First-principles data

## cubic InP [F-43m], extrinsic Frank partial, Burgers vector 1/3⟨111⟩, line along ⟨110⟩, fault plane (111), lowest core structure found, dipole array with cores 21 Å apart
DFT (r2SCAN) results
remark: not checked against measurements; the cell has little or no gap, so it may not be converged
shortest In–P bond at the P dislocation core: 2.46 Å
length of the most extended indium–phosphorus bond at the phosphorus core: 2.97 Å
minimum P-P bond length at the P core: 2.15 Å
max. P-P bond length, P core: 2.19 Å